formula  system  theory  remark  result
TiCl4/AlCl3/H2 thermal ALD process for TiAl on Al-terminated γ-TiAl(110)  doses: 10 Pa for 2 s then 100 Pa for 10 s then 100 Pa for 10 s, with 5 s purges  a mean-field microkinetic model on optB88-vdW//rev-vdW-DF2 (worse than guessing on published processes)  this model missed its lab check; saturation is unsure, as dense layers rebuild the surface; no growth of TiAl; that may be false, as this functional puts deposition too far uphill  net Al growth per cycle (200 °C) -0.025 atoms/nm²; net Ti growth per cycle (200 °C) -0.025 atoms/nm²
thermal ALD of CuAl2 on Al-terminated θ-CuAl2(001) from Cu(dmap)2, then AlH3(N(CH3)3)  doses: 10 Pa for 2 s then 100 Pa for 10 s, with 5 s purges, dmap: 1-dimethylamino-2-propoxide  a mean-field microkinetic model on RPBE//rev-vdW-DF2 (worse than guessing on published processes)  this model missed its lab check; the precursor already loosens a ligand as it lands; the model has no sink for the precursor's carbon, so any that stays limits growth; some by-products' volatility is assumed; saturation is unsure, as dense layers rebuild the surface; the cycles deposit an excess of the co-reactant's metal, off the film's composition, with solid Al2O3 favoured; the co-reactant alone keeps depositing its own metal  net Al growth per cycle (200 °C) 420000 atoms/nm²; net Cu growth per cycle (200 °C) 1.0 atoms/nm²; net Al growth per cycle (300 °C) 910000 atoms/nm²; net Cu growth per cycle (300 °C) 0.18 atoms/nm²; net Al growth per cycle (400 °C) 500000 atoms/nm²; net Cu growth per cycle (400 °C) 0.18 atoms/nm²
Al3Ti film grown by thermal ALD from successive Ti(CH3)Cl3, AlCl3 and H2 exposures, in that order, on Al-terminated Al3Ti(110)  doses: 10 Pa for 2 s then 100 Pa for 10 s then 100 Pa for 10 s, with 5 s purges  a mean-field microkinetic model on rev-vdW-DF2 (worse than guessing on published processes)  this model missed its lab check; the model has no sink for the precursor's carbon, so any that stays limits growth; saturation is unsure, as dense layers rebuild the surface; no growth of Al3Ti; that may be false, as this functional puts deposition too far uphill  net Al growth per cycle (100 °C) 0.00 atoms/nm²; net Ti growth per cycle (100 °C) 0.00 atoms/nm²
thermal ALD of RhAl on Al/Rh-terminated RhAl(110) from Rh(C2H4)2Cp, then Al(C2H5)3  doses: 10 Pa for 2 s then 100 Pa for 10 s, with 5 s purges  a mean-field microkinetic model on RPBE//rev-vdW-DF2 (worse than guessing on published processes)  this model missed its lab check; the model has no sink for the precursor's carbon, so any that stays limits growth; no growth of RhAl, with solid C favoured; that may be false, as this functional puts deposition too far uphill  net Al growth per cycle (300 °C) 0.00 atoms/nm²; net Rh growth per cycle (300 °C) 0.00 atoms/nm²
thermal ALD of RuAl on Al-terminated RuAl(100) from [RuCl2(CO)3]2, then Al(CH3)2Cl, then H2  doses: 10 Pa for 2 s then 100 Pa for 10 s then 100 Pa for 10 s, with 5 s purges  a mean-field microkinetic model on optB88-vdW//rev-vdW-DF2 (worse than guessing on published processes)  this model missed its lab check; growth from the precursor alone may be false; the model has no sink for the precursor's carbon, so any that stays limits growth; saturation is unsure, as dense layers rebuild the surface; self-limited growth, off the film's composition, with solid C favoured; the amount may depend on the film's assumed reach  net Al growth per cycle (400 °C) 6.2 atoms/nm²; net Ru growth per cycle (400 °C) 3.2 atoms/nm²
thermal ALD of NiAl on Al/Ni-terminated NiAl(110) from Ni(CO)4, then Al(CH3)3  doses: 10 Pa for 2 s then 100 Pa for 10 s, with 5 s purges  a mean-field microkinetic model on RPBE//rev-vdW-DF2 (worse than guessing on published processes)  this model missed its lab check; growth from the precursor alone may be false; the model has no sink for the precursor's carbon, so any that stays limits growth; saturation is unsure, as dense layers rebuild the surface; no growth of NiAl; that may be false, as this functional puts deposition too far uphill  net Al growth per cycle (100 °C) 0.00 atoms/nm²; net Ni growth per cycle (100 °C) 0.00 atoms/nm²
CoAl atomic layer deposition (thermal, dose order Co(acac)3, AlH(CH3)2, starting surface Al/Co-terminated CoAl(110))  doses: 10 Pa for 2 s then 100 Pa for 10 s, with 5 s purges, acac: acetylacetonate  a mean-field microkinetic model on rev-vdW-DF2 (worse than guessing on published processes)  this model missed its lab check; the model has no sink for the precursor's carbon, so any that stays limits growth; no growth of CoAl, with solid C favoured; that may be false, as this functional puts deposition too far uphill  net Al growth per cycle (100 °C) 0.00 atoms/nm²; net Co growth per cycle (100 °C) 0.00 atoms/nm²
Al3Ta film grown by thermal ALD from successive TaBr5, Al(CH3)2Cl and H2 exposures, in that order, on Al-terminated Al3Ta(110)  doses: 10 Pa for 2 s then 100 Pa for 10 s then 100 Pa for 10 s, with 5 s purges  a mean-field microkinetic model on r²SCAN+rVV10//rev-vdW-DF2 (worse than guessing on published processes)  this model missed its lab check; saturation is unsure, as dense layers rebuild the surface; growth, with solid C favoured; the amount may depend on the film's assumed reach; the co-reactant alone keeps depositing its own metal  net Al growth per cycle (300 °C) 1.3 atoms/nm²; net Ta growth per cycle (300 °C) 0.42 atoms/nm²
Ir(CH2CHCH2)3/AlH3(N(CH3)3) thermal ALD process for IrAl on Al/Ir-terminated IrAl(110)  doses: 10 Pa for 2 s then 100 Pa for 10 s, with 5 s purges  a mean-field microkinetic model on rev-vdW-DF2 (worse than guessing on published processes)  this model missed its lab check; the model has no sink for the precursor's carbon, so any that stays limits growth; the cycles deposit an excess of the co-reactant's metal, with solid C favoured; the co-reactant alone keeps depositing its own metal  net Al growth per cycle (400 °C) 4.5e+06 atoms/nm²; net Ir growth per cycle (400 °C) 0.073 atoms/nm²
thermal ALD of Al3Sc on Al/Sc-terminated Al3Sc(111) from ScCp2Cl, then Al(C2H5)3  doses: 10 Pa for 2 s then 100 Pa for 10 s, with 5 s purges  a mean-field microkinetic model on RPBE//rev-vdW-DF2 (worse than guessing on published processes)  this model missed its lab check; the model has no sink for the precursor's carbon, so any that stays limits growth; no growth of Al3Sc; that may be false, as this functional puts deposition too far uphill  net Al growth per cycle (100 °C) 0.00 atoms/nm²; net Sc growth per cycle (100 °C) 0.00 atoms/nm²; net Al growth per cycle (200 °C) 0.00 atoms/nm²; net Sc growth per cycle (200 °C) 0.00 atoms/nm²